compound, space group, functional, remark, enthalpy of formation [eV per atom], measured
AuOF, C2/m, LDA, doubtful: it includes the strain energy of another functional's geometry, -0.37, -
Cu2ZnY2S5, Cm, PBEsol, -, -1.12, -
In2AlAsN4, Pm, PET-MAD-S 1.6 (machine-learned potential), -, -0.17, -
Sn3Ge2Si, P3m1, LDA, doubtful: it includes the strain energy of another functional's geometry, 0.11, -
V3Rh2Pt, P4/mmm, PBEsol, -, -0.44, -
AgNCO, Cm, r2SCAN+D3(BJ), -, 0.37, -
germanium monosulfide, F-43m, PET-OMAD-S (machine-learned potential), doubtful: it includes the strain energy of another functional's geometry, 0.05, GeS (Pnma): formation enthalpy -69 kJ/mol (298 K)
CdNi2Al, P4/mmm, RPA@r2SCAN, -, -0.34, -
PdAuAl2, P-3m1, PET-MAD-S 1.6 (machine-learned potential), -, -0.48, -
Y6In2N, Fm-3m, HSE06, doubtful: it includes the strain energy of another functional's geometry, -0.75, -
LaAuSTe, R-3m, SG4, doubtful: it includes the strain energy of another functional's geometry, -1.19, -
LaMgHfAs3, P2_1/m, PET-MAD-S 1.6 (machine-learned potential), -, -1.16, -
Sb2InSn, P4/mmm, r2SCAN, -, -0.02, -
Zr2PdSi2, P4/mbm, r2SCAN+rVV10, doubtful: it includes the strain energy of another functional's geometry, -0.98, -
NbPd2, Immm, PBEsol, -, -0.46, -
boron monosulfide, P6_3mc, SevenNet-l3i5 (machine-learned potential), doubtful: it includes the strain energy of another functional's geometry, 0.49, -